Calculated properties

The band of the antisymmetric N-C stretch of CH3 bonded to N (mixed with the rock of CH3 bonded to N; one mode per cell) at the reacting site before the step NMe2* → NMe* + CH3* (earlier: NMe2 is adsorbed alone) on clean Mo(110) (lateral cell size 1.1 nm²) was studied in r²SCAN+rVV10 (remark: not checked against measurements), where its IR band intensity per simulation cell (electric field along the surface normal) equals 0.0 km/mol.

Interstitial Ge in rhombohedral LaAlO3 in R-3c (in the lowest form on its migration path) was studied in DFT (r2SCAN) (remark: rough, as the host's stress is far from linear; depends on the cell's size; a rival form or path lies close; not checked against measurements), where its V_rel (q = 0) equals 26.7 Å3.